* RuGa2 intermetallic (Fddd): MS2 calculated smallest direct gap 1.137 eV
* potassium cobalt oxide (KCoO2) (P4/nmm), -2% biaxial strain in the (001) plane: r2SCAN+rVV10 (remark: not the ground state) magnetic moment 1.00 μB per atom
* yttrium tantalum carbide (YTaC2) (R-3m): PET-OMat-S (machine-learned potential) volume 13.2 Å³ per atom
* CsCdTlCl6 (P312): MACE-MPA-0 (machine-learned potential) elastic constant C44 3.34 GPa, Poisson's ratio (Hill average) 0.281, longitudinal speed of sound in a polycrystal 2.047 km/s, transverse speed of sound in a polycrystal 1.130 km/s, elastic Debye temperature 112.1 K
* Y2Ir2In (Immm), +3% biaxial strain in the (100) plane: DFT-LDA volume 21.0 Å³ per atom
* MgHg2ZnS4 (R3m): DFT (PBEsol) elastic Debye temperature 214.6 K
* lanthanum ruthenium carbide (LaRuC2) (Amm2): PET-OMat-S (machine-learned potential) volume 15.3 Å³ per atom
* Zr3Se2SH3Cl3 (Cm): rVV10 bulk modulus 44 GPa
* Sc2Pd2LiAu (Amm2): PET-MAD-S 1.6 (machine-learned potential) formation energy -0.75 eV per atom
* MoSiSb (I4mm): DFT (PBEsol) formation energy -0.02 eV per atom
* ordered Ba0.5Sr0.5O2 (Cmmm): DFT-LDA calculated band gap 2.23 eV
* Sn3Si5GeC3 (Cm), +1.5% biaxial strain in the (001) plane: r2SCAN meta-GGA longest distance from C to its first shell of neighbours 2.278 Å, strain normal to the (001) plane -0.487 %
* Ag2HgGeSSe3 (Cm): HSE12 calculated band gap 1.06 eV
* magnesium indium selenide (MgIn2Se4) (I-42m), -0.8% biaxial strain in the (110) plane: TASK calculated smallest direct gap 2.321 eV
* YCuSn (P63mc), on the lattice of YAuSn: r2SCAN meta-GGA (remark: without LO-TO splitting) highest zone-center phonon 176 cm⁻¹
* ordered GeS1.5Te0.5 (P3m1): r2SCAN+rVV10 lowest optical phonon at the zone centre (negative if imaginary) 21.69 cm⁻¹
* ScMnCuPt intermetallic (F-43m): r2SCAN meta-GGA (remark: without LO-TO splitting) highest zone-center phonon 247 cm⁻¹
* yttrium indium selenide (YInSe3) (Pnma): DFT (PBEsol) calculated smallest direct gap 0.897 eV
* LaZrCo2Sn2 (P-3m1): DFT-LDA density of states within about 0.2 eV of the Fermi level 0.588 states/eV per atom
* Al7As3Sb4 (R3m): r2SCAN0+SOC calculated band gap 1.78 eV
* AlB2N3 (P63mc): DFT-LDA calculated band gap 3.66 eV
* gallium aluminum antimonide (GaAl2Sb3) (C2221): GW (G₀W₀@r2SCAN) calculated band gap 1.62 eV
* Ca4NBiTe (Cmcm): PET-OMat-S (machine-learned potential) shear modulus (Hill average) 28.42 GPa, Young's modulus (Hill average) 69.75 GPa, Poisson's ratio (Hill average) 0.227, longitudinal speed of sound in a polycrystal 4.235 km/s, transverse speed of sound in a polycrystal 2.516 km/s, elastic Debye temperature 276.5 K
* strontium titanium fluoride (SrTiF6) (R-3): HSE06 hybrid DFT calculated band gap 7.14 eV